First-principles data

We ran r2SCAN+rVV10 on the reaction N-H* + HfCl4 → N-HfCl3* + HCl at a full inhibitor layer of 1,2,4-triazole (bound by triazole + NH2* → C2H2N3* + NH3; 3.4 per nm²), less one molecule per cell, on amorphous Si3N4 with 4.3 NH2 and 4.3 NH per 100 Å² of surface (A = 1.16 nm² per cell) (remark: an unconfirmed saddle; one patch of a glass that a learned potential made; the slab has a lower form) and found that its reacting Hf-N distance at the transition state is 2.13 Å, its reacting N-H distance at the transition state (shorter of two) is 2.44 Å, its reacting N-H distance at the transition state (longer of two) is 5.94 Å, its reacting Hf-Cl distance at the transition state is 4.11 Å and its reacting H-Cl distance at the transition state is 1.29 Å.